First-principles data

Crystal & Space group & Case & Functional & Result \\
\hline
NaSrHg & P4/nmm & (001) surface, sites: 2 & the study of adsorption in the RPA (on RPBE's orbitals and structures) & RPA energy of atop CO relative to its most stable non-atop site 0.03 eV \\
monoclinic Sn$_5$O$_6$ & P2$_1$/c, No. 14 & - & r2SCAN+rVV10 & E$_{form}$ -1.56 eV per atom \\